Crystal, Space group, Case, Theory, Remark, Result
InAl2As3, "Cc, monoclinic", "arsenic-on-indium antisite defect, in the growth that favours it most", r2SCAN+rVV10 with HSE06 band edges, -, formation energy at the VBM for charge state +2 0.29 eV; formation energy at the VBM for charge state +1 0.71 eV; formation energy at the VBM for charge state 0 1.57 eV; formation energy at the VBM for charge state -1 3.51 eV; formation energy at the VBM for charge state -2 5.54 eV
zinc-blende GaP, -, "tin at the gallium position, in the growth that favours it most", r2SCAN with HSE06 band edges, further charges may be stable, formation energy ΔEf with the Fermi level at the center of the bandgap 0.48 eV